Computed values

Formula & Symmetry & Case & Functional & Remark & Result \\
\hline
wurtzite MgTe & - & neutral F$_{i}$, 36-atom cell & GGA-PBEsol & - & largest shift of a host atom 0.647 Å \\
Bi$_{5}$SbTe$_{9}$ & Cm & 2D sheet, 2 layers & PBE+D3(BJ) & - & electron affinity 4.38 eV \\
NbTiCN & P$\bar{6}$m2 & Mn$_{Ti}$ (next to 5 N), 16.7% Mn & r²SCAN & doubtful & net spin moment of the cell 3.84 μB \\
MgCaGe(110) slab & F$\bar{4}$3m & 4.8 Å film & GGA-PBE & - & ionization energy 3.30 eV \\
ordered Sn$_{0.3125}$Ge$_{0.6875}$ & Pmm2 & neutral V$_{Sn}$ (site 2 of 3), 32-atom cell & GGA-PBE & - & density of states within about 0.4 eV of the Fermi level 0.246 states/eV per atom \\
HfSiTe(100) slab & P4/nmm & 3.7 Å film & r²SCAN & - & density of states within about 0.2 eV of the Fermi level 0.794 states/eV per atom \\
ordered In$_{0.5}$Ga$_{0.5}$Se & Cm & 2D sheet, 1 layer & PBE+D3 & doubtful & electron affinity 4.07 eV \\
ordered Pb$_{2}$Si$_{0.5}$Ge$_{0.5}$(101) slab & P4/mmm & 8.3 Å film & GGA-PBE & - & surface energy 0.34 J/m2 \\
Mo$_{5}$Ta(010) slab & Cmmm & 20.2 Å film & GGA-PBE & - & surface energy 2.85 J/m2 \\
C49-TiSi$_{2}$ & - & - & optB88-vdW & - & density of states within about 0.4 eV of the Fermi level 0.288 states/eV per atom \\
ordered In$_{0.2}$Ga$_{0.6}$Al$_{0.2}$N & Cm & neutral V$_{Ga}$ (site 1 of 3), 30-atom cell & GGA-PBE & - & net spin moment of the cell 3.001 μB; largest spin moment on one atom 0.432 μB \\
CoSO & P3m1 & neutral V$_{S}$, 27-atom cell & rev-vdW-DF2 & - & mean outward shift of the defect site's first shell of neighbours 0.120 Å; largest shift of a host atom 0.141 Å \\